K$_6$CrMoO$_7$F$_4$ (P3m1); DD-r2SCANH with spin-orbit coupling; calculated band gap: 7.24 eV